First-principles data

Crystal & Symmetry & System & Functional & Electron affinity [eV] \\
\hline
monoclinic antimony tribromide & No. 12 & free-standing 2D crystal, 2 layers & PBE+D3(BJ) & 4.23 \\